Simulation summary

When originally adsorbate-free amorphous HfO₂ following an uptake of 2.5 HBr per nm² (lateral cell area of 1.20 nm²) is calculated with r2SCAN+rVV10 (remark: a rebuilt layer, which a real surface needn't reach; from a provisional projection; one patch of a glass that a learned potential made), the mean Br-Hf ICOHP for added Br bonded to 2 Hf is -2.70 eV and the ICOBI_avg (Br–Hf) for added Br with 2 Br–Hf bonds is 0.46.